Calculated properties

| Formula | Space group | System | Functional | Work function Φ [eV] |
|---|---|---|---|---|
| NaCrSe2 | R3m | (11-20) surface, t_film = 5.6 Å | PBEsol | 4.09 |
| Nb2Se | C2/m | (100) surface, 20.8 Å film | r²SCAN+SOC | 3.92 |
| TiCoNiCu | P4mm | (110) surface, 6.3 Å film | AM05 | 4.34 |
| Sr2IrZn | R3m | (11-20) surface, t_film = 15.1 Å | PBEsol | 2.97 |
| Ta6Co7 | R-3m | (10-11) surface, t_film = 8.2 Å | PBEsol | 4.32 |
| LaCoIrGe2 | I-4m2 | (100) surface, t_film = 6.1 Å | r²SCAN+rVV10 | 3.85 |
| CoNiCu2 | P-6m2 | (11-20) surface, t_film = 4.9 Å | PBEsol | 4.57 |
| Ti2WSi2 | P4/mbm | (100) surface, t_film = 9.7 Å | r²SCAN+SOC | 4.31 |
| Ba2CuZn | R3m | (11-20) surface, t_film = 4.5 Å | PBEsol | 2.58 |
| Zr6PdSe2 | - | (10-10) slab, approximately 13 Å thick, indexed in the ordered unit cell, with Hf on the outermost Zr sites | LDA | 3.33 |
| Y3PtIn3Sn2 | - | (10-10) slab, approximately 13 Å thick, indexed in the ordered unit cell, with Ge on the outermost Sn sites | HSE06 | 3.37 |
| Hf2TiC2 | C2/m | (100) surface, t_film = 9.5 Å | PBEsol | 3.15 |
| Cu2SiTe3 | Imm2 | (100) surface, 6.3 Å film | HSE06 | 5.53 |
| PdAuAg | C2 | (100) surface, 9.2 Å film | HSE06 | 4.81 |
| HfNi2Si2 | I4/mmm | (100) surface, t_film = 7.4 Å | r²SCAN | 4.75 |
| Ta3W2Mo3 | Immm | (010) surface, t_film = 6.7 Å | HSE06 | 4.81 |